First-principles data

When the Au_{Cu} defect in InCu2Mg in P63/mmc (substitution level 1/12) is calculated with DFT (r2SCAN), the near-Fermi-level density of states (DOS, window half-width ≈ 0.4 eV) is 0.265 states/eV per atom.

We ran r2SCAN+SOC on the (001) face of PdSr2 in Pnma (19.3 Å thick) and found that its near-Fermi-level density of states (DOS, window half-width ≈ 0.4 eV) is 0.540 states/eV per atom.

We ran DFT (r2SCAN) on the Sc_{i}⁰ defect in Sc6Sb2P in P-62m (27-atom supercell) and found that its near-Fermi-level density of states (DOS, window half-width ≈ 0.4 eV) is 0.874 states/eV per atom.

We ran optB88-vdW on a neutral N interstitial in YPdAl in Pnma (24-atom cell) and found that its near-Fermi-level density of states (DOS, window half-width ≈ 0.4 eV) is 0.490 states/eV per atom.

When Sn2ZrSe3Te3 in Cm is calculated with rVV10, the near-Fermi-level density of states (DOS, window half-width ≈ 0.4 eV) is 0.341 states/eV per atom.

When CdPt10SbSi2 in I4/mmm is calculated with rev-vdW-DF2, the near-Fermi-level density of states (DOS, window half-width ≈ 0.4 eV) is 0.324 states/eV per atom.

When a neutral Y-on-Ca antisite in Ca2YAu3 in Cmmm (24-atom cell) is calculated with r2SCAN+SOC, the near-Fermi-level density of states (DOS, window half-width ≈ 0.4 eV) is 0.532 states/eV per atom.

When the V_{Rh}⁰ defect in Rh2Ti2Y in I4/mmm (25-atom supercell) is calculated with DFT (PBEsol), the near-Fermi-level density of states (DOS, window half-width ≈ 0.4 eV) is 1.065 states/eV per atom.

When the N_{O} defect in NbHfSrBaO6 in F-43m (substitution level 1/24) is calculated with DFT (PBEsol), the near-Fermi-level density of states (DOS, window half-width ≈ 0.4 eV) is 0.189 states/eV per atom.

We ran DFT (r2SCAN) on the V_{Se}⁰ defect (site 3 of 3) in SnTiS2Se2 in Cm (36-atom supercell) and found that its near-Fermi-level density of states (DOS, window half-width ≈ 0.4 eV) is 0.318 states/eV per atom.

We ran DFT (PBEsol) on Ga substituting for Nb (site 3 of 3) in BaNb7O9 in P4/mmm (1 in 14) and found that its near-Fermi-level density of states (DOS, window half-width ≈ 0.4 eV) is 0.275 states/eV per atom.

When MoW2NbTe8 in P3m1 is calculated with vdW-DF-cx, the near-Fermi-level density of states (DOS, window half-width ≈ 0.4 eV) is 0.307 states/eV per atom.

When P substituting for S (next to 1 Nb and 2 Ta) in TaNb2WS8 in Pmm2 (1 in 16) is calculated with HISS+SOC, the near-Fermi-level density of states (DOS, window half-width ≈ 0.4 eV) is 0.332 states/eV per atom.

When SrAgAlGa5 in P4mm is calculated with HSE12s, the near-Fermi-level density of states (DOS, window half-width ≈ 0.4 eV) is 0.243 states/eV per atom.

When the As_{S} defect (site 1 of 2) in ScUS3 in Cmcm (16.7% As substitution) is calculated with DFT (PBEsol), the near-Fermi-level density of states (DOS, window half-width ≈ 0.4 eV) is 1.263 states/eV per atom, the spin polarization near EF is 82.14 %, the total magnetization of the cell is 4.292 μ_B and the largest atomic spin magnetic moment is 1.905 μ_B.

We ran r2SCAN+SOC on Sn substituting for In in Pd4In3 in R-3 (1 in 12) and found that its near-Fermi-level density of states (DOS, window half-width ≈ 0.4 eV) is 0.331 states/eV per atom.

We ran DFT-LDA on the V_{Sc}⁰ defect in ScYAsSe in R3m (28-atom supercell) and found that its near-Fermi-level density of states (DOS, window half-width ≈ 0.4 eV) is 0.436 states/eV per atom.

We ran vdW-DF-cx on the V_{Ni}⁰ defect in Al5Ni in I4/mcm (48-atom supercell) and found that its near-Fermi-level density of states (DOS, window half-width ≈ 0.4 eV) is 0.311 states/eV per atom.

We ran GAM on Au substituting for Ir in V6IrNi in Pm-3 (1 in 4) and found that its near-Fermi-level density of states (DOS, window half-width ≈ 0.4 eV) is 1.205 states/eV per atom.

When the Ga_{Ti}⁰ defect in GaTi2 in I4/mmm (27-atom supercell) is calculated with r2SCAN+SOC, the near-Fermi-level density of states (DOS, window half-width ≈ 0.4 eV) is 0.656 states/eV per atom.

When the Lu_{In} defect in BiIn in P4/nmm (12.5% Lu substitution) is calculated with hybrid DFT (HSE06), the near-Fermi-level density of states (DOS, window half-width ≈ 0.4 eV) is 0.285 states/eV per atom.

When ordered Hf0.5Ti1.5Ga in Pmc21 is calculated with MS-B86bl, the near-Fermi-level density of states (DOS, window half-width ≈ 0.4 eV) is 1.095 states/eV per atom.

We ran WC on ordered Ba0.5Ca0.5FeO3 in P4/mmm and found that its near-Fermi-level density of states (DOS, window half-width ≈ 0.4 eV) is 0.244 states/eV per atom, its spin polarization near EF is -30.80 % and its largest atomic spin magnetic moment is 2.843 μ_B.

We ran DFT (r2SCAN) on Ag3Au3Cu in Imm2 and found that its near-Fermi-level density of states (DOS, window half-width ≈ 0.4 eV) is 0.255 states/eV per atom.